{"compound": "loss of one O atom from adsorbed HCO to the Rh(211) surface, leaving CH* and O*", "method": "harmonic transition-state theory on rev-vdW-DF2", "remark": "this method missed its lab check on barriers", "log10 of the forward rate constant in s⁻¹ (200 °C)": 5.6, "log10 of the forward rate constant in s⁻¹ (300 °C)": 6.9, "log10 of the forward rate constant in s⁻¹ (400 °C)": 7.8, "log10 of the backward rate constant in s⁻¹ (300 °C, per site at unit coverages)": 3.2}